Calculated properties

| Crystal | Case | Functional | Remark | Result |
|---|---|---|---|---|
| gaseous SnOF2 | name: difluorooxotin | binary-encounter-Bethe (BEB) theory on G0W0 levels//ωB97X-D3(BJ) | not checked against measurements | electron-impact ionization rate constant (Maxwellian EEDF, Te = 2 eV) 7.8e-17 m³/s; electron-impact ionization rate constant (Maxwellian EEDF, Te = 3 eV) 8.2e-16 m³/s; electron-impact ionization rate constant (Maxwellian EEDF, Te = 5 eV) 6.6e-15 m³/s; electron-impact ionization rate constant (Maxwellian EEDF, Te = 10 eV) 4e-14 m³/s |
| non-crystalline HfO2 layer over a non-crystalline InGaZn4O7 underlayer | Zn atom (bonded to 4 O at 1.93 to 2.03 Å; 2.7 Å from the defect's centre; 0.3 Å into the amorphous HfO2 from the interface) at an O vacancy (charge +2; 2.0 Å into the amorphous InGaZn4O7 from the interface) in a stack | HSE06 ΔSCF | atoms' shifts narrowly missed their lab check; one small model of the interface; includes a wider rearrangement of the stack; atoms move off their sites | Zn 2p chemical shift relative to the same atom in the absence of the defect 0.42 eV |
| alpha-cristobalite SiO2 (101) surface carrying 4.9 × 10¹⁴ single silanols/cm² | loss peak (mostly the O-H stretch of weakly hydrogen-bonded OH bonded to Si; the lower in wavenumber of 2 such) in the infrared difference spectrum (after less before, reacting groups only, field normal to the surface, 20 cm-1 line width) of the step O-H* + HfCp2Me2 → O-Hf(C5H5)2Me* + CH4, cell area 1.6 nm² | r2SCAN+rVV10 | such values missed their lab check in r2SCAN+rVV10; the product may have lower forms | band position (harmonic approximation) 3696 cm-1 |
| La2Si2O7 with an amorphous structure | reaction Si-O + H2 → Si-H + H-O of one molecule with one Si-O bond, for cleavage of one 1.64 Å bond chosen for its low final-state energy, with attack on Si bound to 4 O and the leaving O bridging 1 Si and 2 La at 96° and 108° to the cleaved bond | transition-state theory on r2SCAN+rVV10 | not checked against measurements; a learned potential made the glass; other bonds change too; the search is unsure in glasses with a metal; the highest of 3 saddles; includes the molecule's move from another atom, where it may react more easily; a higher saddle may lie on the way; no tunnelling or back reaction | log₁₀ k (k in s⁻¹, from the reactant complex, 400 °C) 3.8; log₁₀ k (k in s⁻¹, from the reactant complex, 900 °C) 7.5 |
| clean α-Al2O3(0001) surface | band of the symmetric Si-C stretch of CH3 bonded to Si (mixed with the Al-O stretch of O bonded to three Al and Si; one mode per cell) at the reacting site after the step SiMe3(NMe2) → SiMe3* + NMe2*, cell area 1.4 nm² | GGA-PBEsol | such values missed their lab check in r2SCAN+rVV10; other bonds also changed, which the equation doesn't show; the product may have lower forms | band position (harmonic approximation) 643 cm-1 |
| interstitial O in a stack of amorphous Ta2O5 between TiN(001) electrodes with 5.2 more O per nm² | 8.7 Å from the electrode's outer plane at interface 1, in the amorphous Ta2O5, 8.6×10¹³ per cm² | HSE | one site in one model; includes a wider rearrangement of the stack; a lone defect's would differ; only one void was searched; not checked against measurements | E_f at the electrode's EF (O2 molecule reference) -2.75 eV |
| Ge(111) surface with each top-layer Ge bonded to one H, after 21.7 O/nm² are adsorbed | removal of one surface atom as Ge(g), 1.25 nm² surface cell | r2SCAN+rVV10 | not checked against measurements; a rebuilt layer, which a real surface needn't reach; an upper bound | lowest removal energy found among the sites, with any ligands supplied by the surface 5.62 eV |
| a-Ga-Zn-O (cation ratio Ga:Zn = 1:1) | Ga atom (bonded to 4 O; 3.30 Å from the defect) at an O vacancy holding two H (charge 0; as two H on metals; the missing O was bonded to 2 Ga and 1 Zn; nearest metals Ga at 1.8 Å, Ga at 2.1 Å, Zn at 2.1 Å, Ga at 3.5 Å and Zn at 3.7 Å) | HSE06 on r2SCAN geometries | such values missed their lab check; a learned potential made the glass | C_Q (e²qQ/h) of ⁷¹Ga 24.1 MHz |